Relaxed structures from a DFT study of SiMe3Cl adsorbed on fluorinated rutile GeO2(110), with 5.6 terminal F and 5.6 bridging F per nm²

They can include metastable forms and reference structures, such as a clean host or a free molecule. Learned potentials proposed many of the starting structures, and made any amorphous part.

A slab (C3ClF24Ge48H9O84Si), relaxed in r2SCAN+rVV10 with the first 78 atoms held:
170
Lattice="10.6193 0 0 3.3333 10.0826 0 0 0 34" pbc="T T F"
F 0.001 0 5
F 2.326 1.68 5
F 4.652 3.361 5
F 6.977 5.042 5
F 9.302 6.722 5
F 11.627 8.402 5
F 6.473 0.841 5.663
F 8.798 2.521 5.663
F 11.123 4.201 5.662
F 2.83 5.882 5.662
F 5.155 7.562 5.662
F 7.481 9.243 5.663
Ge 0 0.001 6.717
Ge 2.326 1.681 6.717
Ge 4.651 3.361 6.717
Ge 6.977 5.042 6.717
Ge 9.302 6.722 6.717
Ge 11.627 8.403 6.717
O 8.725 0.173 6.83
O 4.22 1.508 6.831
O 11.05 1.853 6.83
O 6.546 3.189 6.831
O 2.756 3.534 6.83
O 8.871 4.869 6.831
O 5.082 5.214 6.83
O 11.197 6.55 6.83
O 7.407 6.895 6.83
O 2.903 8.23 6.83
O 9.733 8.575 6.83
O 5.228 9.91 6.83
Ge 5.31 0.001 6.934
Ge 7.635 1.681 6.933
Ge 9.961 3.361 6.933
Ge 1.667 5.042 6.933
Ge 3.992 6.722 6.933
Ge 6.318 8.403 6.933
O 6.473 0.841 8.081
O 8.798 2.521 8.082
O 11.123 4.201 8.081
O 2.829 5.882 8.081
O 5.155 7.562 8.081
O 7.48 9.243 8.081
O 0.001 0 8.687
O 2.326 1.681 8.687
O 4.651 3.361 8.687
O 6.977 5.042 8.687
O 9.302 6.722 8.687
O 11.628 8.402 8.687
Ge 1.163 0.841 9.883
Ge 3.489 2.521 9.883
Ge 5.814 4.201 9.883
Ge 8.139 5.882 9.883
Ge 10.465 7.562 9.883
Ge 12.79 9.243 9.883
O 8.341 0.704 9.957
Ge 6.473 0.841 10.008
O 4.604 0.977 9.957
O 10.666 2.385 9.957
Ge 8.798 2.521 10.009
O 6.93 2.657 9.957
O 2.373 4.065 9.957
Ge 11.123 4.201 10.009
O 9.255 4.338 9.958
O 4.698 5.745 9.957
Ge 2.83 5.882 10.008
O 11.581 6.018 9.957
O 7.023 7.426 9.957
Ge 5.155 7.562 10.008
O 3.287 7.699 9.958
O 9.349 9.106 9.957
Ge 7.481 9.243 10.008
O 5.612 9.379 9.957
O 0 0.001 11.112
O 2.326 1.681 11.112
O 4.651 3.361 11.112
O 6.976 5.042 11.112
O 9.302 6.722 11.112
O 11.627 8.403 11.112
O 6.472 0.841 11.885
O 8.797 2.521 11.885
O 11.123 4.201 11.885
O 2.83 5.882 11.884
O 5.156 7.562 11.884
O 7.481 9.243 11.884
Ge 0 0 12.989
O 8.751 0.137 13.037
O 4.194 1.545 13.04
Ge 2.325 1.681 12.987
O 11.077 1.817 13.039
O 6.519 3.225 13.04
Ge 4.651 3.361 12.988
O 2.783 3.498 13.039
O 8.845 4.905 13.04
Ge 6.976 5.042 12.988
O 5.108 5.178 13.039
O 11.171 6.586 13.039
Ge 9.302 6.722 12.987
O 7.433 6.858 13.039
O 2.877 8.266 13.037
Ge 11.628 8.403 12.989
O 9.759 8.539 13.039
O 5.202 9.947 13.039
Ge 5.31 0.001 13.112
Ge 7.635 1.681 13.113
Ge 9.96 3.361 13.113
Ge 1.666 5.042 13.11
Ge 3.993 6.723 13.111
Ge 6.318 8.403 13.112
O 6.473 0.84 14.309
O 8.798 2.521 14.309
O 11.124 4.202 14.307
O 2.83 5.882 14.307
O 5.154 7.562 14.308
O 7.481 9.242 14.307
O 10.618 0 14.912
O 2.325 1.682 14.913
O 4.65 3.362 14.915
O 6.976 5.042 14.914
O 9.302 6.723 14.912
O 11.629 8.405 14.913
Ge 1.162 0.84 16.059
Ge 3.488 2.52 16.061
Ge 5.814 4.201 16.061
Ge 8.139 5.882 16.06
Ge 10.464 7.564 16.058
Ge 12.79 9.246 16.069
O 8.367 0.669 16.172
O 4.576 1.013 16.165
O 10.692 2.352 16.166
O 6.903 2.694 16.166
O 2.399 4.03 16.166
O 9.229 4.375 16.165
O 4.723 5.71 16.167
O 11.555 6.053 16.165
O 7.048 7.389 16.166
O 3.26 7.735 16.169
O 9.373 9.071 16.165
O 5.588 9.414 16.165
Ge 6.472 0.841 16.28
Ge 8.798 2.522 16.281
Ge 11.123 4.201 16.275
Ge 2.829 5.882 16.269
Ge 5.155 7.564 16.277
Ge 7.481 9.243 16.276
F 0.015 0.006 17.324
F 2.327 1.683 17.331
F 4.651 3.362 17.333
F 6.975 5.041 17.333
F 9.297 6.72 17.329
F 11.62 8.396 17.325
F 6.463 0.845 17.996
F 8.797 2.53 17.997
F 11.125 4.206 17.995
F 2.829 5.881 17.992
F 5.153 7.559 17.997
F 7.482 9.238 17.995
H 11.377 6.587 19.257
H 10.088 7.625 19.919
Cl 12.499 9.801 20.036
H 3.643 6.981 20.132
C 10.957 7.012 20.17
H 10.614 6.177 20.785
C 3.261 7.155 21.139
Si 12.235 8.01 21.084
H 3.169 6.186 21.637
H 3.996 7.749 21.685
H 10.677 9.011 22.721
C 11.631 8.484 22.778
H 12.347 9.134 23.283
H 11.489 7.592 23.393

A slab (C3ClF24Ge48H9O84Si), relaxed in r2SCAN+rVV10 with the first 78 atoms held:
170
Lattice="10.6193 0 0 3.3333 10.0826 0 0 0 34" pbc="T T F"
F 0.001 0 5
F 2.326 1.68 5
F 4.652 3.361 5
F 6.977 5.042 5
F 9.302 6.722 5
F 11.627 8.402 5
F 6.473 0.841 5.663
F 8.798 2.521 5.663
F 11.123 4.201 5.662
F 2.83 5.882 5.662
F 5.155 7.562 5.662
F 7.481 9.243 5.663
Ge 0 0.001 6.717
Ge 2.326 1.681 6.717
Ge 4.651 3.361 6.717
Ge 6.977 5.042 6.717
Ge 9.302 6.722 6.717
Ge 11.627 8.403 6.717
O 8.725 0.173 6.83
O 4.22 1.508 6.831
O 11.05 1.853 6.83
O 6.546 3.189 6.831
O 2.756 3.534 6.83
O 8.871 4.869 6.831
O 5.082 5.214 6.83
O 11.197 6.55 6.83
O 7.407 6.895 6.83
O 2.903 8.23 6.83
O 9.733 8.575 6.83
O 5.228 9.91 6.83
Ge 5.31 0.001 6.934
Ge 7.635 1.681 6.933
Ge 9.961 3.361 6.933
Ge 1.667 5.042 6.933
Ge 3.992 6.722 6.933
Ge 6.318 8.403 6.933
O 6.473 0.841 8.081
O 8.798 2.521 8.082
O 11.123 4.201 8.081
O 2.829 5.882 8.081
O 5.155 7.562 8.081
O 7.48 9.243 8.081
O 0.001 0 8.687
O 2.326 1.681 8.687
O 4.651 3.361 8.687
O 6.977 5.042 8.687
O 9.302 6.722 8.687
O 11.628 8.402 8.687
Ge 1.163 0.841 9.883
Ge 3.489 2.521 9.883
Ge 5.814 4.201 9.883
Ge 8.139 5.882 9.883
Ge 10.465 7.562 9.883
Ge 12.79 9.243 9.883
O 8.341 0.704 9.957
Ge 6.473 0.841 10.008
O 4.604 0.977 9.957
O 10.666 2.385 9.957
Ge 8.798 2.521 10.009
O 6.93 2.657 9.957
O 2.373 4.065 9.957
Ge 11.123 4.201 10.009
O 9.255 4.338 9.958
O 4.698 5.745 9.957
Ge 2.83 5.882 10.008
O 11.581 6.018 9.957
O 7.023 7.426 9.957
Ge 5.155 7.562 10.008
O 3.287 7.699 9.958
O 9.349 9.106 9.957
Ge 7.481 9.243 10.008
O 5.612 9.379 9.957
O 0 0.001 11.112
O 2.326 1.681 11.112
O 4.651 3.361 11.112
O 6.976 5.042 11.112
O 9.302 6.722 11.112
O 11.627 8.403 11.112
O 6.473 0.84 11.885
O 8.799 2.52 11.885
O 11.124 4.2 11.885
O 2.83 5.882 11.885
O 5.156 7.562 11.885
O 7.481 9.242 11.885
Ge 0.001 0 12.988
O 8.752 0.136 13.041
O 4.195 1.544 13.039
Ge 2.326 1.68 12.987
O 11.077 1.816 13.04
O 6.52 3.224 13.037
Ge 4.652 3.361 12.989
O 2.783 3.497 13.04
O 8.846 4.905 13.039
Ge 6.977 5.041 12.989
O 5.108 5.178 13.038
O 11.171 6.585 13.039
Ge 9.302 6.721 12.987
O 7.434 6.858 13.04
O 2.877 8.265 13.039
Ge 11.628 8.402 12.988
O 9.76 8.538 13.04
O 5.202 9.946 13.039
Ge 5.311 0 13.113
Ge 7.635 1.68 13.114
Ge 9.961 3.36 13.113
Ge 1.667 5.041 13.111
Ge 3.994 6.721 13.111
Ge 6.319 8.402 13.112
O 6.473 0.841 14.31
O 8.798 2.521 14.309
O 11.124 4.201 14.308
O 2.83 5.881 14.308
O 5.155 7.561 14.309
O 7.48 9.243 14.308
O 2.327 1.679 14.912
O 4.655 3.361 14.913
O 6.977 5.039 14.912
O 9.304 6.72 14.914
O 11.629 8.4 14.915
O 3.334 10.08 14.914
Ge 1.164 0.839 16.06
Ge 3.491 2.519 16.057
Ge 5.817 4.199 16.07
Ge 8.14 5.881 16.059
Ge 10.465 7.561 16.062
Ge 12.79 9.242 16.062
O 8.368 0.667 16.165
O 4.579 1.011 16.166
O 10.695 2.347 16.164
O 6.906 2.692 16.173
O 2.399 4.028 16.166
O 9.233 4.372 16.167
O 4.725 5.708 16.17
O 11.556 6.053 16.169
O 7.05 7.392 16.165
O 3.261 7.732 16.17
O 9.375 9.068 16.165
O 5.585 9.413 16.167
Ge 6.474 0.839 16.281
Ge 8.8 2.52 16.281
Ge 11.124 4.199 16.276
Ge 2.831 5.88 16.272
Ge 5.157 7.561 16.278
Ge 7.481 9.242 16.277
F 2.322 1.675 17.328
F 4.644 3.356 17.324
F 6.989 5.054 17.323
F 9.305 6.722 17.332
F 11.628 8.401 17.334
F 3.333 10.081 17.333
F 6.474 0.828 17.997
F 8.809 2.514 17.997
F 11.131 4.199 17.996
F 2.831 5.878 17.995
F 5.153 7.559 17.998
F 7.478 9.246 17.996
H 2.864 3.649 19.248
H 3.502 2.085 19.825
Cl 6.287 3.741 20.006
C 3.166 3.079 20.129
H 4.098 6.241 20.19
H 2.277 2.959 20.753
Si 4.5 3.975 21.068
C 4.162 5.795 21.184
H 3.213 5.974 21.696
H 4.95 6.308 21.738
H 5.005 2.133 22.634
C 4.785 3.198 22.733
H 5.624 3.669 23.248
H 3.897 3.305 23.36

A slab (C3ClF24Ge48H9O84Si), relaxed in r2SCAN+rVV10 with the first 78 atoms held:
170
Lattice="10.6193 0 0 3.3333 10.0826 0 0 0 34" pbc="T T F"
F 0.001 0 5
F 2.326 1.68 5
F 4.652 3.361 5
F 6.977 5.042 5
F 9.302 6.722 5
F 11.627 8.402 5
F 6.473 0.841 5.663
F 8.798 2.521 5.663
F 11.123 4.201 5.662
F 2.83 5.882 5.662
F 5.155 7.562 5.662
F 7.481 9.243 5.663
Ge 0 0.001 6.717
Ge 2.326 1.681 6.717
Ge 4.651 3.361 6.717
Ge 6.977 5.042 6.717
Ge 9.302 6.722 6.717
Ge 11.627 8.403 6.717
O 8.725 0.173 6.83
O 4.22 1.508 6.831
O 11.05 1.853 6.83
O 6.546 3.189 6.831
O 2.756 3.534 6.83
O 8.871 4.869 6.831
O 5.082 5.214 6.83
O 11.197 6.55 6.83
O 7.407 6.895 6.83
O 2.903 8.23 6.83
O 9.733 8.575 6.83
O 5.228 9.91 6.83
Ge 5.31 0.001 6.934
Ge 7.635 1.681 6.933
Ge 9.961 3.361 6.933
Ge 1.667 5.042 6.933
Ge 3.992 6.722 6.933
Ge 6.318 8.403 6.933
O 6.473 0.841 8.081
O 8.798 2.521 8.082
O 11.123 4.201 8.081
O 2.829 5.882 8.081
O 5.155 7.562 8.081
O 7.48 9.243 8.081
O 0.001 0 8.687
O 2.326 1.681 8.687
O 4.651 3.361 8.687
O 6.977 5.042 8.687
O 9.302 6.722 8.687
O 11.628 8.402 8.687
Ge 1.163 0.841 9.883
Ge 3.489 2.521 9.883
Ge 5.814 4.201 9.883
Ge 8.139 5.882 9.883
Ge 10.465 7.562 9.883
Ge 12.79 9.243 9.883
O 8.341 0.704 9.957
Ge 6.473 0.841 10.008
O 4.604 0.977 9.957
O 10.666 2.385 9.957
Ge 8.798 2.521 10.009
O 6.93 2.657 9.957
O 2.373 4.065 9.957
Ge 11.123 4.201 10.009
O 9.255 4.338 9.958
O 4.698 5.745 9.957
Ge 2.83 5.882 10.008
O 11.581 6.018 9.957
O 7.023 7.426 9.957
Ge 5.155 7.562 10.008
O 3.287 7.699 9.958
O 9.349 9.106 9.957
Ge 7.481 9.243 10.008
O 5.612 9.379 9.957
O 0 0.001 11.112
O 2.326 1.681 11.112
O 4.651 3.361 11.112
O 6.976 5.042 11.112
O 9.302 6.722 11.112
O 11.627 8.403 11.112
O 6.473 0.841 11.884
O 8.798 2.522 11.885
O 11.123 4.202 11.885
O 2.829 5.882 11.885
O 5.155 7.562 11.884
O 7.481 9.242 11.884
Ge 0 0.001 12.989
O 8.751 0.137 13.039
O 4.194 1.544 13.04
Ge 2.325 1.681 12.989
O 11.076 1.817 13.037
O 6.519 3.225 13.04
Ge 4.651 3.361 12.987
O 2.783 3.497 13.039
O 8.845 4.906 13.04
Ge 6.976 5.042 12.988
O 5.108 5.178 13.039
O 11.17 6.586 13.04
Ge 9.302 6.722 12.988
O 7.434 6.859 13.039
O 2.876 8.266 13.039
Ge 11.627 8.403 12.987
O 9.759 8.539 13.039
O 5.202 9.946 13.037
Ge 5.31 0.001 13.111
Ge 7.636 1.681 13.113
Ge 9.961 3.361 13.114
Ge 1.667 5.041 13.113
Ge 3.992 6.722 13.112
Ge 6.317 8.402 13.111
O 6.472 0.84 14.308
O 8.798 2.521 14.309
O 11.123 4.201 14.31
O 2.83 5.881 14.308
O 5.155 7.563 14.308
O 7.48 9.243 14.308
O 0.001 0.002 14.913
O 2.323 1.679 14.913
O 4.651 3.362 14.912
O 6.976 5.043 14.914
O 9.301 6.723 14.915
O 11.627 8.403 14.913
Ge 1.16 0.842 16.07
Ge 3.487 2.522 16.058
Ge 5.814 4.202 16.06
Ge 8.14 5.881 16.061
Ge 10.465 7.562 16.061
Ge 12.79 9.243 16.059
O 8.364 0.669 16.166
O 4.579 1.012 16.167
O 10.691 2.349 16.172
O 6.902 2.694 16.165
O 2.398 4.031 16.166
O 9.228 4.374 16.166
O 4.725 5.71 16.167
O 11.555 6.056 16.165
O 7.049 7.391 16.168
O 3.261 7.732 16.165
O 9.374 9.07 16.167
O 5.586 9.416 16.171
Ge 6.473 0.841 16.276
Ge 8.797 2.521 16.281
Ge 11.123 4.202 16.281
Ge 2.829 5.882 16.277
Ge 5.154 7.563 16.277
Ge 7.48 9.243 16.27
F 2.334 1.686 17.325
F 4.654 3.365 17.329
F 6.978 5.043 17.333
F 9.301 6.723 17.334
F 11.625 8.402 17.332
F 13.942 10.07 17.324
F 6.468 0.84 17.995
F 8.789 2.526 17.997
F 11.122 4.214 17.997
F 2.833 5.879 17.996
F 5.158 7.563 17.997
F 7.481 9.242 17.993
H 4.123 1.339 19.255
H 3.544 2.894 19.908
Cl 0.707 1.313 20.013
H 6.151 8.82 20.118
C 3.845 1.875 20.163
H 4.741 1.934 20.787
Si 2.483 0.986 21.068
C 6.096 9.236 21.125
H 7.037 9.011 21.635
H 5.29 8.731 21.66
H 2.023 2.784 22.7
C 2.218 1.712 22.76
H 1.371 1.24 23.261
H 3.106 1.563 23.38

A slab (C3ClF24Ge48H9O84Si), relaxed in r2SCAN+rVV10 with the first 78 atoms held:
170
Lattice="10.6193 0 0 3.3333 10.0826 0 0 0 34" pbc="T T F"
F 0.001 0 5
F 2.326 1.68 5
F 4.652 3.361 5
F 6.977 5.042 5
F 9.302 6.722 5
F 11.627 8.402 5
F 6.473 0.841 5.663
F 8.798 2.521 5.663
F 11.123 4.201 5.662
F 2.83 5.882 5.662
F 5.155 7.562 5.662
F 7.481 9.243 5.663
Ge 0 0.001 6.717
Ge 2.326 1.681 6.717
Ge 4.651 3.361 6.717
Ge 6.977 5.042 6.717
Ge 9.302 6.722 6.717
Ge 11.627 8.403 6.717
O 8.725 0.173 6.83
O 4.22 1.508 6.831
O 11.05 1.853 6.83
O 6.546 3.189 6.831
O 2.756 3.534 6.83
O 8.871 4.869 6.831
O 5.082 5.214 6.83
O 11.197 6.55 6.83
O 7.407 6.895 6.83
O 2.903 8.23 6.83
O 9.733 8.575 6.83
O 5.228 9.91 6.83
Ge 5.31 0.001 6.934
Ge 7.635 1.681 6.933
Ge 9.961 3.361 6.933
Ge 1.667 5.042 6.933
Ge 3.992 6.722 6.933
Ge 6.318 8.403 6.933
O 6.473 0.841 8.081
O 8.798 2.521 8.082
O 11.123 4.201 8.081
O 2.829 5.882 8.081
O 5.155 7.562 8.081
O 7.48 9.243 8.081
O 0.001 0 8.687
O 2.326 1.681 8.687
O 4.651 3.361 8.687
O 6.977 5.042 8.687
O 9.302 6.722 8.687
O 11.628 8.402 8.687
Ge 1.163 0.841 9.883
Ge 3.489 2.521 9.883
Ge 5.814 4.201 9.883
Ge 8.139 5.882 9.883
Ge 10.465 7.562 9.883
Ge 12.79 9.243 9.883
O 8.341 0.704 9.957
Ge 6.473 0.841 10.008
O 4.604 0.977 9.957
O 10.666 2.385 9.957
Ge 8.798 2.521 10.009
O 6.93 2.657 9.957
O 2.373 4.065 9.957
Ge 11.123 4.201 10.009
O 9.255 4.338 9.958
O 4.698 5.745 9.957
Ge 2.83 5.882 10.008
O 11.581 6.018 9.957
O 7.023 7.426 9.957
Ge 5.155 7.562 10.008
O 3.287 7.699 9.958
O 9.349 9.106 9.957
Ge 7.481 9.243 10.008
O 5.612 9.379 9.957
O 0 0.001 11.112
O 2.326 1.681 11.112
O 4.651 3.361 11.112
O 6.976 5.042 11.112
O 9.302 6.722 11.112
O 11.627 8.403 11.112
O 6.473 0.84 11.885
O 8.798 2.521 11.885
O 11.123 4.201 11.885
O 2.829 5.882 11.885
O 5.156 7.562 11.884
O 7.481 9.242 11.885
Ge 0 0.001 12.987
O 8.751 0.136 13.04
O 4.194 1.544 13.038
Ge 2.326 1.681 12.989
O 11.077 1.817 13.04
O 6.519 3.225 13.039
Ge 4.651 3.361 12.989
O 2.782 3.498 13.038
O 8.845 4.905 13.039
Ge 6.976 5.042 12.987
O 5.108 5.178 13.039
O 11.171 6.586 13.04
Ge 9.302 6.722 12.988
O 7.434 6.858 13.04
O 2.876 8.266 13.039
Ge 11.627 8.403 12.988
O 9.759 8.539 13.04
O 5.202 9.947 13.039
Ge 5.31 0.001 13.113
Ge 7.635 1.681 13.113
Ge 9.961 3.361 13.113
Ge 1.667 5.041 13.111
Ge 3.993 6.722 13.111
Ge 6.318 8.403 13.113
O 6.472 0.841 14.31
O 8.798 2.522 14.308
O 11.124 4.202 14.309
O 2.83 5.881 14.308
O 5.155 7.562 14.308
O 7.481 9.243 14.309
O 0.001 0 14.914
O 2.328 1.682 14.913
O 4.649 3.36 14.913
O 6.977 5.041 14.912
O 9.303 6.722 14.914
O 11.628 8.402 14.915
Ge 1.163 0.841 16.059
Ge 3.489 2.519 16.07
Ge 5.814 4.2 16.058
Ge 8.139 5.882 16.06
Ge 10.464 7.563 16.061
Ge 12.79 9.244 16.061
O 8.369 0.668 16.166
O 4.578 1.012 16.172
O 10.69 2.35 16.166
O 6.905 2.693 16.165
O 2.399 4.029 16.171
O 9.23 4.375 16.167
O 4.724 5.711 16.167
O 11.555 6.054 16.167
O 7.049 7.389 16.165
O 3.26 7.735 16.166
O 9.375 9.07 16.166
O 5.586 9.413 16.165
Ge 6.473 0.841 16.281
Ge 8.798 2.521 16.277
Ge 11.123 4.2 16.278
Ge 2.83 5.882 16.27
Ge 5.156 7.563 16.275
Ge 7.48 9.242 16.281
F 2.311 1.675 17.324
F 4.659 3.368 17.325
F 6.982 5.044 17.329
F 9.304 6.723 17.333
F 11.628 8.402 17.334
F 3.332 10.081 17.332
F 6.483 0.836 17.997
F 8.796 2.526 17.996
F 11.125 4.205 17.998
F 2.828 5.885 17.993
F 5.152 7.559 17.995
F 7.481 9.234 17.997
H 4.896 5.196 19.242
H 6.186 4.161 19.909
Cl 3.773 1.984 20.028
H 2.01 4.806 20.127
C 5.316 4.773 20.156
H 5.657 5.612 20.769
Si 4.04 3.777 21.073
C 2.395 4.632 21.133
H 2.489 5.601 21.631
H 1.662 4.038 21.682
H 5.601 2.773 22.704
C 4.65 3.304 22.765
H 3.933 2.657 23.275
H 4.798 4.197 23.378
